Calculations on $\mathrm{Si_{i}}$ in β-silicon nitride (P6$_{3}$/m) (q = -2, point group Cs) with RPBE at r2SCAN's lattice yield a minimum Si-N bond distance at the defect site of 2.279 Å.
With r2SCAN+rVV10, we obtain for a Si atom (in Cl2H2NSi; bonded to N and 2 Cl, and to O of the surface) of the adsorbed product of the step O-SiCl3* + NH3 → O-SiCl2(NH2)* + HCl (earlier: SiCl4 binds at O-H and loses Cl as HCl) on α-cristobalite SiO2(101) with 4.9 single silanols per nm² (coverage 0.61 per nm²) (remark: the product may have lower forms) a Si–N bond length of 1.71 Å, a minimum Si–Cl bond length of 2.03 Å, a longest Si-Cl bond distance of 2.04 Å, an adsorbate–surface Si–O bond length of 1.60 Å and a vertical offset Δz from the highest non-H atom of the pre-adsorption surface of 1.2 Å.